hexagonal GeO2, (0001) surface plane, film thickness 5.7 Å | HSE06@PBE | ionization energy: 9.5 eV
WSSe (P-3m1, no. 164), two-dimensional crystal, 3 monolayers | HSE06@PBE (remark: doubtful) | ionization energy: 5.4 eV
WS2, neutral W antisite on the S site (W_{S}) in a sheet, simulation box of 36 atoms | HSE06@PBE (remark: doubtful) | ionization energy: 5.3 eV
LiInSe2 (Pna21), (010) surface, 12.8 Å film | r2SCAN+rVV10 | ionization energy: 6.3 eV
ordered WS0.5SeTe0.5 (Cm, no. 8), two-dimensional crystal, number of layers: 1 | DFT (LDA) (remark: doubtful) | ionization energy: 5.1 eV
ordered Ga0.5Al0.5As (Cm, no. 8), (010) surface plane, film thickness 8.0 Å | HSE06@PBE | ionization energy: 5.5 eV
Li2O (Fm-3m), (111) surface, 13.2 Å film | DFT (LDA) | ionization energy: 4.4 eV
zinc-blende GaN (F-43m), (110) surface, 6.4 Å film | DFT-PBE | ionization energy: 5.7 eV; vs measured: GaN (P63mc): ionisation energy = 7.5 eV (p-type; sum of electron affinity and band gap)
ordered Sn0.5Si0.5O2 (P-42_1m, no. 113), (100) surface plane, film thickness 4.5 Å | DFT (LDA) | ionization energy: 8.2 eV
KAlMo2O8 (P-3m1, no. 164), (10-10) surface plane, film thickness 9.7 Å | WC | ionization energy: 6.4 eV
ferroelectric NaNO2, (010) surface plane, film thickness 8.2 Å | HSE06@PBE | ionization energy: 7.5 eV
HfTiGe2Te8, sheet | DFT (r2SCAN) | ionization energy: 4.9 eV